Relaxed structures from a DFT study of As on O's site at the threading edge (a-type) dislocation in ZnO (P63mc)

They can include metastable forms and reference structures, such as a clean host or a free molecule. Learned potentials proposed many of the starting structures, and made any amorphous part.

The defect in the perfect supercell (AsO335Zn336, net moment 1 μB), relaxed in r2SCAN:
672
Lattice="17.7938 -19.6126 0 21.0291 19.6126 0 0 0 10.4225" pbc="T T T"
Zn 11.294 -12.123 0.001
Zn 17.724 -18.079 0.066
Zn 19.668 -14.709 0.065
Zn 15.909 -14.783 0.175
O 17.788 -12.119 1.942
O 3.243 1.864 1.927
O 35.569 1.864 1.943
O 17.787 -17.823 2.03
O 19.475 -14.896 2.027
O 22.683 -14.926 1.952
O 11.312 -12.133 1.978
O 14.534 -12.112 1.973
O 21.063 -12.104 1.958
O 24.283 -12.128 1.965
O 9.699 -9.334 1.97
O 12.927 -9.323 1.972
O 16.17 -9.328 1.971
O 19.417 -9.327 1.964
O 22.666 -9.316 1.966
O 25.894 -9.329 1.964
O 8.084 -6.535 1.967
O 11.316 -6.529 1.968
O 14.555 -6.53 1.967
O 17.793 -6.53 1.966
O 21.032 -6.528 1.964
O 24.275 -6.524 1.966
O 27.506 -6.532 1.965
O 30.737 -6.54 1.965
O 6.468 -3.737 1.963
O 9.701 -3.732 1.965
O 12.938 -3.732 1.966
O 16.174 -3.732 1.966
O 19.411 -3.731 1.965
O 22.648 -3.73 1.965
O 25.887 -3.729 1.966
O 29.119 -3.734 1.966
O 32.351 -3.742 1.964
O 1.622 -0.975 1.954
O 37.193 -0.981 1.96
O 4.851 -0.937 1.961
O 8.085 -0.932 1.963
O 11.321 -0.933 1.964
O 14.557 -0.933 1.965
O 17.792 -0.933 1.965
O 21.028 -0.933 1.966
O 24.264 -0.932 1.966
O 27.5 -0.931 1.966
O 30.733 -0.935 1.966
O 33.966 -0.944 1.964
O 6.472 1.871 1.96
O 9.706 1.868 1.962
O 12.941 1.866 1.964
O 16.175 1.866 1.965
O 19.41 1.866 1.966
O 22.645 1.867 1.966
O 25.879 1.868 1.967
O 29.113 1.869 1.968
O 32.343 1.869 1.971
O 8.106 4.676 1.963
O 11.332 4.67 1.964
O 14.562 4.666 1.965
O 17.794 4.665 1.965
O 21.027 4.666 1.966
O 24.26 4.667 1.967
O 27.491 4.67 1.969
O 30.717 4.674 1.973
O 33.936 4.679 1.973
O 9.717 7.476 1.964
O 12.946 7.468 1.965
O 16.178 7.465 1.965
O 19.412 7.464 1.966
O 22.645 7.465 1.967
O 25.878 7.468 1.968
O 29.11 7.473 1.971
O 11.33 10.275 1.965
O 14.56 10.265 1.965
O 17.794 10.262 1.966
O 21.029 10.262 1.966
O 24.263 10.265 1.967
O 27.497 10.27 1.968
O 16.174 13.058 1.966
O 19.41 13.057 1.965
O 22.647 13.06 1.966
O 25.882 13.065 1.966
O 17.787 15.848 1.967
O 21.028 15.853 1.966
O 24.267 15.857 1.964
O 16.093 -14.893 2.121
Zn 17.789 -15.875 2.474
Zn 14.487 -15.91 2.63
Zn 21.085 -15.896 2.573
Zn 12.931 -13.068 2.608
Zn 22.664 -13.063 2.593
Zn 16.169 -12.993 2.63
Zn 19.423 -12.999 2.583
Zn 11.316 -10.265 2.602
Zn 17.796 -10.253 2.589
Zn 24.276 -10.261 2.593
Zn 27.506 -10.27 2.593
Zn 14.546 -10.245 2.606
Zn 21.045 -10.238 2.597
Zn 9.702 -7.466 2.597
Zn 12.935 -7.455 2.598
Zn 16.174 -7.459 2.595
Zn 19.413 -7.459 2.591
Zn 25.888 -7.463 2.593
Zn 29.119 -7.471 2.593
Zn 22.655 -7.449 2.594
Zn 4.859 -4.681 2.594
Zn 8.086 -4.668 2.593
Zn 11.319 -4.661 2.595
Zn 14.556 -4.662 2.594
Zn 17.793 -4.663 2.594
Zn 21.03 -4.661 2.593
Zn 24.268 -4.657 2.594
Zn 27.501 -4.666 2.594
Zn 30.732 -4.673 2.593
Zn 3.246 -1.89 2.594
Zn 6.47 -1.869 2.589
Zn 9.703 -1.864 2.592
Zn 12.939 -1.865 2.593
Zn 16.175 -1.865 2.593
Zn 19.41 -1.865 2.593
Zn 22.646 -1.863 2.593
Zn 25.882 -1.863 2.594
Zn 29.115 -1.868 2.594
Zn 32.346 -1.875 2.592
Zn 35.568 -1.9 2.598
Zn 1.664 0.894 2.574
Zn 4.856 0.932 2.583
Zn 8.088 0.935 2.589
Zn 11.323 0.934 2.591
Zn 14.558 0.933 2.593
Zn 17.793 0.933 2.593
Zn 21.028 0.934 2.594
Zn 24.262 0.935 2.595
Zn 27.496 0.935 2.595
Zn 30.727 0.931 2.596
Zn 33.957 0.923 2.59
Zn 37.147 0.886 2.584
Zn 6.494 3.737 2.594
Zn 9.717 3.734 2.592
Zn 12.946 3.733 2.593
Zn 16.178 3.732 2.593
Zn 19.411 3.732 2.594
Zn 22.644 3.733 2.595
Zn 25.875 3.734 2.596
Zn 29.104 3.734 2.599
Zn 32.325 3.734 2.607
Zn 8.1 6.542 2.592
Zn 11.329 6.536 2.593
Zn 14.561 6.533 2.593
Zn 17.795 6.532 2.594
Zn 21.029 6.532 2.595
Zn 24.262 6.534 2.596
Zn 27.495 6.537 2.598
Zn 30.726 6.541 2.602
Zn 12.942 9.335 2.593
Zn 16.176 9.331 2.594
Zn 19.411 9.331 2.594
Zn 22.647 9.332 2.595
Zn 25.881 9.335 2.596
Zn 29.114 9.34 2.599
Zn 14.554 12.131 2.594
Zn 17.792 12.128 2.594
Zn 21.029 12.129 2.594
Zn 24.266 12.132 2.595
Zn 27.501 12.137 2.596
Zn 16.164 14.924 2.595
Zn 19.409 14.924 2.594
Zn 22.649 14.927 2.594
Zn 21.028 17.722 2.594
O 17.804 -15.882 4.5
O 21.079 -15.898 4.54
O 19.419 -13.014 4.547
O 1.661 0.901 4.541
O 37.158 0.897 4.548
O 14.522 -15.898 4.595
O 12.939 -13.072 4.586
O 22.656 -13.068 4.569
O 16.177 -13.03 4.595
O 11.32 -10.269 4.579
O 14.553 -10.261 4.582
O 17.795 -10.259 4.569
O 24.272 -10.265 4.57
O 27.504 -10.271 4.57
O 21.04 -10.249 4.571
O 9.704 -7.469 4.574
O 12.937 -7.462 4.575
O 16.175 -7.463 4.573
O 19.413 -7.46 4.569
O 22.652 -7.455 4.571
O 25.886 -7.465 4.571
O 29.118 -7.472 4.571
O 4.858 -4.679 4.57
O 8.087 -4.669 4.571
O 11.321 -4.664 4.572
O 14.557 -4.665 4.572
O 17.793 -4.664 4.571
O 21.029 -4.662 4.57
O 24.267 -4.66 4.571
O 27.5 -4.666 4.571
O 30.732 -4.673 4.57
O 3.242 -1.884 4.57
O 6.471 -1.87 4.567
O 9.704 -1.866 4.57
O 12.939 -1.866 4.571
O 16.175 -1.866 4.571
O 19.41 -1.865 4.571
O 22.646 -1.863 4.571
O 25.882 -1.863 4.572
O 29.116 -1.867 4.572
O 32.347 -1.874 4.57
O 35.575 -1.89 4.572
O 4.857 0.932 4.563
O 8.089 0.934 4.567
O 11.323 0.934 4.569
O 14.558 0.933 4.57
O 17.793 0.934 4.571
O 21.028 0.934 4.571
O 24.263 0.935 4.572
O 27.498 0.935 4.573
O 30.731 0.933 4.574
O 33.962 0.927 4.57
O 6.486 3.738 4.569
O 9.714 3.734 4.569
O 12.945 3.733 4.57
O 16.178 3.733 4.571
O 19.411 3.733 4.571
O 22.645 3.734 4.572
O 25.879 3.735 4.574
O 29.111 3.735 4.576
O 32.342 3.736 4.583
O 8.096 6.541 4.569
O 11.327 6.536 4.57
O 14.56 6.533 4.571
O 17.794 6.533 4.571
O 21.029 6.533 4.572
O 24.264 6.534 4.573
O 27.498 6.537 4.575
O 30.732 6.539 4.58
O 12.941 9.335 4.571
O 16.176 9.333 4.571
O 19.412 9.332 4.572
O 22.647 9.333 4.572
O 25.882 9.335 4.574
O 29.117 9.339 4.576
O 14.555 12.133 4.571
O 17.792 12.131 4.571
O 21.029 12.131 4.572
O 24.266 12.134 4.572
O 27.502 12.137 4.573
O 16.168 14.929 4.571
O 19.41 14.929 4.571
O 22.648 14.931 4.571
O 21.03 17.732 4.57
Zn 17.792 -17.792 5.033
Zn 19.452 -14.916 5.032
Zn 16.163 -14.933 5.081
Zn 22.664 -14.936 5.201
Zn 11.318 -12.136 5.207
Zn 14.546 -12.126 5.223
Zn 17.802 -12.12 5.226
Zn 21.047 -12.119 5.198
Zn 24.275 -12.133 5.196
Zn 9.701 -9.335 5.204
Zn 12.933 -9.328 5.206
Zn 16.177 -9.331 5.201
Zn 19.414 -9.328 5.197
Zn 22.66 -9.322 5.197
Zn 25.89 -9.332 5.199
Zn 8.086 -6.536 5.2
Zn 11.318 -6.531 5.202
Zn 14.557 -6.531 5.202
Zn 17.794 -6.531 5.199
Zn 21.031 -6.529 5.198
Zn 24.272 -6.526 5.198
Zn 27.504 -6.533 5.199
Zn 30.736 -6.539 5.199
Zn 6.469 -3.736 5.198
Zn 9.702 -3.732 5.199
Zn 12.939 -3.732 5.199
Zn 16.175 -3.732 5.199
Zn 19.411 -3.732 5.199
Zn 22.647 -3.731 5.199
Zn 25.886 -3.73 5.199
Zn 29.119 -3.735 5.199
Zn 32.35 -3.74 5.199
Zn 1.622 -0.952 5.202
Zn 37.197 -0.961 5.199
Zn 4.853 -0.935 5.192
Zn 8.086 -0.932 5.196
Zn 11.321 -0.933 5.197
Zn 14.557 -0.933 5.198
Zn 17.793 -0.933 5.199
Zn 21.028 -0.933 5.199
Zn 24.264 -0.932 5.199
Zn 27.5 -0.932 5.2
Zn 30.734 -0.935 5.2
Zn 33.965 -0.941 5.197
Zn 3.24 1.865 5.209
Zn 6.471 1.868 5.192
Zn 9.706 1.867 5.196
Zn 12.941 1.866 5.198
Zn 16.175 1.866 5.199
Zn 19.41 1.866 5.199
Zn 22.645 1.867 5.2
Zn 25.88 1.867 5.201
Zn 29.115 1.867 5.202
Zn 32.349 1.864 5.202
Zn 35.577 1.852 5.227
Zn 8.101 4.674 5.196
Zn 11.33 4.669 5.197
Zn 14.561 4.666 5.198
Zn 17.794 4.666 5.199
Zn 21.028 4.666 5.2
Zn 24.261 4.667 5.201
Zn 27.494 4.669 5.203
Zn 30.725 4.672 5.206
Zn 33.954 4.675 5.224
Zn 9.713 7.475 5.198
Zn 12.944 7.468 5.198
Zn 16.178 7.466 5.199
Zn 19.412 7.465 5.2
Zn 22.646 7.466 5.2
Zn 25.88 7.469 5.202
Zn 29.113 7.472 5.205
Zn 11.328 10.274 5.198
Zn 14.559 10.266 5.199
Zn 17.794 10.264 5.199
Zn 21.029 10.264 5.2
Zn 24.264 10.267 5.2
Zn 27.498 10.271 5.202
Zn 16.174 13.062 5.199
Zn 19.411 13.062 5.2
Zn 22.646 13.064 5.199
Zn 25.883 13.068 5.199
Zn 17.788 15.856 5.198
Zn 21.028 15.862 5.197
Zn 24.267 15.862 5.197
O 17.79 -17.84 7.002
O 19.494 -14.888 7
O 16.169 -14.936 7.073
O 22.665 -14.932 7.176
O 11.318 -12.136 7.185
O 14.555 -12.138 7.198
O 17.795 -12.145 7.201
O 21.052 -12.116 7.171
O 24.281 -12.129 7.173
O 9.702 -9.335 7.182
O 12.936 -9.332 7.182
O 16.178 -9.335 7.178
O 19.41 -9.331 7.174
O 22.662 -9.32 7.173
O 25.892 -9.33 7.176
O 8.085 -6.535 7.178
O 11.319 -6.532 7.179
O 14.557 -6.534 7.179
O 17.793 -6.532 7.177
O 21.03 -6.53 7.176
O 24.273 -6.525 7.175
O 27.505 -6.532 7.176
O 30.737 -6.539 7.176
O 6.468 -3.734 7.176
O 9.702 -3.733 7.176
O 12.939 -3.733 7.177
O 16.174 -3.733 7.177
O 19.41 -3.732 7.176
O 22.647 -3.731 7.176
O 25.886 -3.729 7.176
O 29.119 -3.734 7.176
O 32.351 -3.738 7.176
O 1.619 -0.955 7.177
O 37.198 -0.965 7.172
O 4.851 -0.929 7.171
O 8.085 -0.932 7.173
O 11.321 -0.934 7.175
O 14.557 -0.934 7.176
O 17.792 -0.934 7.176
O 21.028 -0.933 7.177
O 24.264 -0.932 7.177
O 27.501 -0.931 7.177
O 30.734 -0.934 7.177
O 33.967 -0.935 7.175
O 3.217 1.879 7.189
O 6.465 1.867 7.17
O 9.704 1.867 7.174
O 12.94 1.866 7.175
O 16.175 1.865 7.176
O 19.41 1.866 7.177
O 22.646 1.867 7.177
O 25.881 1.867 7.178
O 29.117 1.868 7.18
O 32.354 1.866 7.179
O 35.595 1.871 7.202
O 8.101 4.674 7.172
O 11.33 4.669 7.174
O 14.562 4.666 7.176
O 17.794 4.665 7.176
O 21.028 4.666 7.177
O 24.262 4.667 7.178
O 27.495 4.669 7.18
O 30.73 4.671 7.183
O 33.969 4.674 7.199
O 9.716 7.475 7.175
O 12.946 7.468 7.175
O 16.178 7.465 7.176
O 19.412 7.464 7.177
O 22.646 7.466 7.178
O 25.88 7.468 7.179
O 29.114 7.472 7.182
O 11.329 10.275 7.176
O 14.56 10.266 7.176
O 17.794 10.263 7.177
O 21.029 10.263 7.177
O 24.264 10.266 7.178
O 27.498 10.27 7.179
O 16.174 13.061 7.175
O 19.41 13.059 7.177
O 22.647 13.062 7.177
O 25.883 13.067 7.176
O 17.788 15.854 7.173
O 21.028 15.855 7.174
O 24.266 15.862 7.174
Zn 17.864 -15.914 7.401
Zn 14.585 -15.861 7.804
Zn 21.019 -15.848 7.788
Zn 12.935 -13.069 7.817
Zn 16.176 -13.102 7.803
Zn 19.434 -13.083 7.783
Zn 22.66 -13.062 7.795
Zn 11.32 -10.267 7.81
Zn 14.559 -10.263 7.805
Zn 17.796 -10.27 7.811
Zn 21.039 -10.25 7.794
Zn 24.273 -10.262 7.801
Zn 27.505 -10.27 7.803
Zn 9.703 -7.467 7.807
Zn 12.938 -7.463 7.806
Zn 16.176 -7.467 7.806
Zn 19.412 -7.464 7.804
Zn 22.653 -7.454 7.801
Zn 25.887 -7.463 7.803
Zn 29.119 -7.471 7.803
Zn 4.857 -4.678 7.802
Zn 8.086 -4.667 7.804
Zn 11.32 -4.664 7.804
Zn 14.557 -4.666 7.805
Zn 17.793 -4.665 7.804
Zn 21.029 -4.663 7.804
Zn 24.267 -4.659 7.803
Zn 27.501 -4.665 7.804
Zn 30.734 -4.671 7.804
Zn 3.242 -1.88 7.794
Zn 6.467 -1.865 7.801
Zn 9.702 -1.865 7.802
Zn 12.939 -1.866 7.804
Zn 16.175 -1.866 7.804
Zn 19.41 -1.865 7.804
Zn 22.646 -1.864 7.804
Zn 25.883 -1.863 7.805
Zn 29.117 -1.867 7.805
Zn 32.35 -1.87 7.805
Zn 35.576 -1.887 7.795
Zn 1.589 0.928 7.789
Zn 4.842 0.94 7.798
Zn 8.083 0.935 7.801
Zn 11.321 0.934 7.803
Zn 14.557 0.933 7.804
Zn 17.793 0.933 7.804
Zn 21.028 0.934 7.805
Zn 24.263 0.935 7.805
Zn 27.499 0.935 7.806
Zn 30.735 0.933 7.807
Zn 33.972 0.931 7.812
Zn 37.226 0.92 7.785
Zn 6.483 3.736 7.793
Zn 9.714 3.734 7.801
Zn 12.945 3.733 7.803
Zn 16.178 3.732 7.804
Zn 19.411 3.732 7.805
Zn 22.645 3.733 7.805
Zn 25.879 3.734 7.806
Zn 29.113 3.735 7.807
Zn 32.348 3.732 7.806
Zn 8.098 6.541 7.801
Zn 11.329 6.535 7.803
Zn 14.561 6.533 7.804
Zn 17.795 6.532 7.804
Zn 21.029 6.532 7.805
Zn 24.263 6.534 7.806
Zn 27.497 6.536 7.808
Zn 30.731 6.538 7.81
Zn 12.942 9.335 7.803
Zn 16.176 9.332 7.804
Zn 19.411 9.331 7.804
Zn 22.647 9.332 7.805
Zn 25.882 9.335 7.806
Zn 29.116 9.339 7.808
Zn 14.555 12.132 7.803
Zn 17.791 12.13 7.804
Zn 21.029 12.13 7.804
Zn 24.266 12.133 7.804
Zn 27.501 12.138 7.805
Zn 16.168 14.928 7.802
Zn 19.408 14.928 7.802
Zn 22.649 14.93 7.802
Zn 21.026 17.726 7.796
As 17.791 -15.875 9.739
O 14.467 -15.854 9.791
O 21.117 -15.841 9.776
O 12.912 -13.057 9.798
O 16.11 -13 9.79
O 22.686 -13.047 9.776
O 19.502 -12.909 9.76
O 11.313 -10.26 9.789
O 17.79 -10.252 9.787
O 24.281 -10.253 9.78
O 27.508 -10.27 9.78
O 14.54 -10.22 9.782
O 21.062 -10.185 9.77
O 9.702 -7.465 9.785
O 16.174 -7.455 9.784
O 19.411 -7.452 9.781
O 25.889 -7.46 9.781
O 29.118 -7.472 9.781
O 12.932 -7.447 9.783
O 22.661 -7.431 9.778
O 4.866 -4.688 9.779
O 8.088 -4.667 9.782
O 11.319 -4.659 9.782
O 14.556 -4.661 9.783
O 17.792 -4.659 9.782
O 21.029 -4.657 9.781
O 24.269 -4.651 9.78
O 27.5 -4.665 9.782
O 30.729 -4.674 9.781
O 3.266 -1.91 9.771
O 6.471 -1.867 9.779
O 9.704 -1.864 9.78
O 12.94 -1.864 9.781
O 16.175 -1.863 9.782
O 19.41 -1.863 9.782
O 22.646 -1.861 9.782
O 25.882 -1.86 9.782
O 29.112 -1.868 9.782
O 32.34 -1.876 9.782
O 35.531 -1.94 9.771
O 1.633 0.837 9.776
O 37.11 0.773 9.761
O 4.845 0.939 9.776
O 8.087 0.933 9.779
O 11.324 0.933 9.78
O 14.559 0.934 9.781
O 17.793 0.934 9.782
O 21.027 0.935 9.782
O 24.262 0.936 9.783
O 27.495 0.935 9.784
O 30.725 0.93 9.784
O 33.954 0.928 9.787
O 6.52 3.73 9.77
O 9.727 3.731 9.778
O 12.95 3.732 9.78
O 16.179 3.732 9.781
O 19.411 3.733 9.782
O 22.643 3.733 9.783
O 25.873 3.734 9.784
O 29.096 3.733 9.784
O 32.302 3.728 9.783
O 8.109 6.542 9.779
O 11.332 6.535 9.78
O 14.562 6.532 9.781
O 17.795 6.531 9.782
O 21.029 6.532 9.783
O 24.262 6.534 9.784
O 27.493 6.536 9.786
O 30.721 6.541 9.789
O 12.941 9.333 9.781
O 16.175 9.33 9.782
O 19.412 9.33 9.782
O 22.647 9.331 9.783
O 25.882 9.334 9.784
O 29.114 9.34 9.786
O 14.55 12.125 9.78
O 17.789 12.124 9.782
O 21.03 12.126 9.782
O 24.268 12.129 9.782
O 27.504 12.134 9.783
O 16.152 14.909 9.778
O 19.404 14.915 9.781
O 22.654 14.919 9.78
O 21.026 17.695 9.777
Zn 22.738 -14.915 10.4
Zn 14.497 -12.067 10.419
Zn 17.792 -12.14 10.38
Zn 24.303 -12.117 10.41
Zn 21.123 -12.028 10.406
Zn 9.694 -9.329 10.415
Zn 12.918 -9.307 10.417
Zn 16.175 -9.322 10.414
Zn 19.411 -9.322 10.406
Zn 22.684 -9.288 10.412
Zn 25.9 -9.325 10.41
Zn 8.083 -6.533 10.411
Zn 11.313 -6.523 10.413
Zn 14.556 -6.527 10.411
Zn 17.793 -6.526 10.41
Zn 21.03 -6.525 10.407
Zn 24.281 -6.514 10.411
Zn 27.507 -6.53 10.41
Zn 30.736 -6.54 10.409
Zn 6.47 -3.733 10.407
Zn 9.701 -3.73 10.41
Zn 12.938 -3.731 10.41
Zn 16.174 -3.73 10.41
Zn 19.41 -3.729 10.41
Zn 22.648 -3.728 10.409
Zn 25.888 -3.725 10.411
Zn 29.118 -3.734 10.41
Zn 32.347 -3.742 10.408
Zn 37.158 -1.071 10.407
Zn 1.64 -1.028 10.401
Zn 4.852 -0.929 10.403
Zn 8.086 -0.932 10.407
Zn 11.322 -0.933 10.409
Zn 14.557 -0.933 10.41
Zn 17.792 -0.932 10.41
Zn 21.028 -0.932 10.41
Zn 24.263 -0.931 10.41
Zn 27.499 -0.931 10.411
Zn 30.729 -0.936 10.411
Zn 33.96 -0.94 10.407
Zn 3.208 1.883 10.369
Zn 6.466 1.866 10.403
Zn 9.705 1.865 10.406
Zn 12.941 1.865 10.409
Zn 16.175 1.866 10.41
Zn 19.41 1.866 10.41
Zn 22.644 1.867 10.411
Zn 25.878 1.867 10.412
Zn 29.111 1.867 10.412
Zn 32.342 1.862 10.415
Zn 35.59 1.871 10.381
Zn 8.123 4.675 10.408
Zn 11.337 4.668 10.409
Zn 14.564 4.666 10.41
Zn 17.795 4.665 10.41
Zn 21.027 4.666 10.411
Zn 24.258 4.667 10.412
Zn 27.485 4.67 10.414
Zn 30.7 4.675 10.418
Zn 33.88 4.688 10.419
Zn 9.723 7.477 10.409
Zn 12.948 7.467 10.41
Zn 16.178 7.464 10.41
Zn 19.412 7.463 10.411
Zn 22.645 7.465 10.412
Zn 25.876 7.468 10.413
Zn 29.105 7.475 10.416
Zn 11.331 10.275 10.41
Zn 14.559 10.261 10.411
Zn 17.793 10.259 10.411
Zn 21.029 10.26 10.411
Zn 24.264 10.263 10.412
Zn 27.496 10.27 10.413
Zn 16.168 13.048 10.411
Zn 19.409 13.049 10.411
Zn 22.648 13.054 10.411
Zn 25.885 13.061 10.411
Zn 17.772 15.819 10.412
Zn 21.029 15.83 10.411
Zn 24.276 15.842 10.41
